Computed values

At the PET-OMat-S (machine-learned potential) level, Hg₆SSe₅ [P3m1] shows a ΔHf of -0.2 eV/atom.